[DFT (PBEsol)] H-terminated Si(111) (one H per surface Si atom), band of the antisymmetric deformation of CH3 bonded to N (mixed with the umbrella of CH3 bonded to N; the lower in wavenumber of 2 such; 3 modes per cell) at the reacting site after the step Si-H* + Hf(NEtMe)4 → Si-Hf(NEtMe)3* + HNEtMe, cell area 1.2 nm² (remark: not checked against measurements; the product may have lower forms): infrared intensity (per cell, field normal to the surface) = 6.9 km/mol
[DFT (PBEsol)] amorphous SiO2 surface carrying 4.1 × 10¹⁴ OH/cm², band of the antisymmetric deformation of SiH3 bonded to O (2 modes per cell) at the reacting site before the step O-H* + O-SiH3* → (O)2SiH2* + H2 (earlier: SiH3(NiPr2) binds at O-H and loses NiPr2 as HNiPr2), cell area 1.5 nm² (remark: not checked against measurements; one small patch, and a learned potential made the glass; rough, from few k-points): infrared intensity (per cell, summed over both in-plane directions) = 180 km/mol